Computed values

crystal  symmetry  case  functional  electron band mass [m_0]
C28H24N2O4S4  P-1, no. 2  at 1 GPa  HSE06+D3(BJ)  1.77